We ran PET-OMat-S (machine-learned potential) on YFeAl2 [Cmcm] (remark: without LO-TO splitting) and found that its maximum zone-center phonon frequency (no LO-TO splitting) is 327 cm-1.

We ran r²SCAN on Ba3MgO4 [Cmmm] (remark: without LO-TO splitting) and found that its maximum zone-center phonon frequency (no LO-TO splitting) is 460 cm-1.

We ran PET-MAD-S 1.6+D3(BJ) (machine-learned potential) on Ba2SrS3 [P-3m1] (remark: without LO-TO splitting) and found that its maximum zone-center phonon frequency (no LO-TO splitting) is 262 cm-1.

We ran PBEsol on Mg2Cu3Sb [P-3m1] (remark: without LO-TO splitting) and found that its maximum zone-center phonon frequency (no LO-TO splitting) is 265 cm-1.